DFT results

compound, system, theory, result
isolated Sr⁰–Pb⁰ atom pair, lowest-energy spin-unrestricted solution found, scalar-relativistic r2SCAN, total spin squared ⟨S²⟩ at an interatomic distance of 0.8 Å 0.00; total spin squared ⟨S²⟩ at an interatomic distance of 0.9 Å 0.00; total spin squared ⟨S²⟩ at an interatomic distance of 1 Å 0.00; total spin squared ⟨S²⟩ at an interatomic distance of 1.1 Å 0.00; total spin squared ⟨S²⟩ at an interatomic distance of 1.2 Å 0.00; total spin squared ⟨S²⟩ at an interatomic distance of 1.3 Å 0.00
an isolated pair of neutral Sr and Cd atoms, "lowest electronic state found, spin-unrestricted", scalar-relativistic r2SCAN, total spin squared ⟨S²⟩ at an interatomic distance of 2.2 Å 2.01; total spin squared ⟨S²⟩ at an interatomic distance of 2.4 Å 2.01; total spin squared ⟨S²⟩ at an interatomic distance of 2.6 Å 2.01; total spin squared ⟨S²⟩ at an interatomic distance of 2.8 Å 0.00; total spin squared ⟨S²⟩ at an interatomic distance of 3 Å 0.00; total spin squared ⟨S²⟩ at an interatomic distance of 3.25 Å 0.00